Simulation summary

## NaLiBa2F6 in R-3
GGA-PBEsol results
formation energy from the elements: -3.42 eV atom⁻¹

## LuIr2Ga in Cmcm
r²SCAN results
ρ_calc: 15.35 g/cc
atomization energy per atom: 6.04 eV atom⁻¹
density of states at the Fermi level: 0.49 per eV per atom

## NaGeBr₃ in Cmc2₁, orthorhombic
r2SCAN+rVV10 results
ρ_calc: 4.03 g/cc
E_hull (compound itself excluded from the hull): 24 meV atom⁻¹
atomization energy per atom: 2.96 eV atom⁻¹

## BeAl2GeO6 in P21
HSE results
theoretical minimum vertical gap between the valence and conduction bands: 6.31 eV

## Li2V3O7 in P1
r2SCAN+U results
net magnetization: 0.25 μ_B/atom

## TiCrSi in P4/nmm
r²SCAN results
ρ_calc: 4.91 g/cc
atomization energy per atom: 4.80 eV atom⁻¹
density of states at the Fermi level: 0.56 per eV per atom

## PrPd3Te4 in Pm-3n
r²SCAN results
formation energy from the elements: -0.71 eV atom⁻¹

## Li₅OCl₃ in P4/nmm, tetragonal, no spin
r²SCAN results
modulus of elasticity in shear: 28 GPa
Young's modulus: 68 GPa

## CsFeMo2O8 in P-3m1
r2SCAN+U results
remark: the magnetic order is undecided
net magnetization: 0.00 μ_B/atom

## IrRhCr₂ in P6₃/mmc, hexagonal
r²SCAN results
net magnetization: 0.00 μ_B/atom

## Ir₂CdNaO₆ in C2/m, monoclinic
r²SCAN results
net magnetization: 0.30 μ_B/atom

## SrTlF₃ in R3̄m, rhombohedral
r²SCAN results
net magnetization: 0.00 μ_B/atom